Calculated properties

- Cd4MnTe5 [I-4], neutral Cd antisite on the Te site (Cd_Te) (next to 4 Cd), 30-atom cell, from the pure elements: DFT (PBE) (remark: doubtful: it includes the strain energy of another functional's geometry) defect formation energy 2.89 eV
- InAlPSb [Pmm2], neutral In antisite on the Sb site (In_Sb), 32-atom cell, from the pure elements: PET-OMat-S (machine-learned potential) defect formation energy 1.29 eV
- SnGe [R-3m], neutral Sn-on-Ge antisite, 28-atom cell, Sn-rich: DFT (PBE) defect formation energy 0.13 eV
- TaNbC2 [P4/mmm], neutral Ta antisite on the Nb site (Ta_Nb), 32-atom cell, from the pure elements: DFT (PBEsol) defect formation energy -0.12 eV
- Ti5Se4 [I4/m], neutral Ti interstitial, 27-atom cell, Ti-rich: DFT (PBE) defect formation energy 0.87 eV
- Al4P3As [Pm], neutral vacant Al site (Va_Al) (site 8 of 8), 32-atom cell, from the pure elements: DFT (PBEsol) defect formation energy 4.84 eV
- WMoSe2Te2 [P-6m2], neutral W antisite on the Mo site (W_Mo), 24-atom cell, from the pure elements: rev-vdW-DF2 defect formation energy 0.61 eV
- Cs3As5O9 [P31m], neutral vacant O site (Va_O) (2-fold site), 34-atom cell, from the pure elements: DFT (PBE) defect formation energy 3.40 eV
- Mg2Sn2As3 [R3m], neutral vacant Sn site (Va_Sn) (3-fold site), 28-atom cell, from the pure elements: DFT (PBE) defect formation energy 0.83 eV
- GaBNSb [P3m1], neutral vacant Ga site (Va_Ga), 36-atom cell, from the pure elements: DFT (PBE) (remark: doubtful: it includes the strain energy of another functional's geometry) defect formation energy -0.69 eV
- GeSi2O6 [C2], neutral Ge vacancy, 36-atom cell, from the pure elements: r2SCAN meta-GGA defect formation energy 12.69 eV
- Ta2AsP [Imm2], neutral vacant Ta site (Va_Ta) (next to 4 As and 2 P), 36-atom cell, from the pure elements: r2SCAN meta-GGA defect formation energy 3.72 eV
- GeBi2Te4 [R-3m], neutral vacant Bi site (Va_Bi), 28-atom cell, from the pure elements: SevenNet-0 (machine-learned potential) (remark: doubtful: it includes the strain energy of another functional's geometry) defect formation energy 1.53 eV
- AgCuAl3 [P3m1], neutral vacant Al site (Va_Al) (12-fold site), 30-atom cell, from the pure elements: r2SCAN meta-GGA defect formation energy 0.08 eV
- FePd [R-3m], neutral Fe vacancy, 32-atom cell, Fe-rich: SevenNet-l3i5 (machine-learned potential) defect formation energy 0.89 eV
- MgCdZn2O4 [P3m1], neutral interstitial Cd (Cd_i), 32-atom cell, from the pure elements: DFT (PBEsol) defect formation energy 2.90 eV
- hcp Cu [P63/mmc], neutral lattice vacancy (Va_Cu), 36-atom cell, from the pure elements: PET-OMat-S (machine-learned potential) defect formation energy 1.10 eV [measured: Cu (Fm-3m): vacancy formation energy 1.17 eV (monovacancy, trapping model analysis, positron annihilation)]
- Si4Ge3C [P-43m], neutral C antisite on the Ge site (C_Ge), 32-atom cell, from the pure elements: optB86b-vdW (remark: doubtful: it includes the strain energy of another functional's geometry) defect formation energy 0.92 eV
- GaB2As3 [Cm], neutral As antisite on the Ga site (As_Ga), 30-atom cell, from the pure elements: r2SCAN meta-GGA defect formation energy 2.49 eV
- Ba2ZrTiO6 [P4mm], neutral vacant Ti site (Va_Ti), 40-atom cell, from the pure elements: MACE-MPA-0 (machine-learned potential) defect formation energy 14.39 eV
- rock-salt RbH [Fm-3m], neutral Rb vacancy, 32-atom cell, H-rich: PBE+D3(BJ) (remark: doubtful: it includes the strain energy of another functional's geometry) defect formation energy 2.53 eV
- 2H-WSe2, neutral W antisite on the Se site (W_Se), 24-atom cell, Se-rich: rev-vdW-DF2 defect formation energy 7.40 eV
- Zr2CN [P4/mmm], neutral interstitial N (N_i), 32-atom cell, from the pure elements: r²SCAN+SOC (remark: doubtful: it includes the strain energy of another functional's geometry) defect formation energy 2.70 eV
- B20 RuSi, neutral vacant Si site (Va_Si), 32-atom cell, Ru-rich: DFT-LDA defect formation energy 1.83 eV